DFT results

crystal	space group	case	method	remark	average DOS within approximately ±0.2 eV of the Fermi level [states/eV per atom]
Zr2CTl MAX phase	-	-	GGA-PBE	-	0.307
ZrBr	#166	+0.8% biaxial strain in the (0001) plane	r²SCAN+rVV10	doubtful	0.160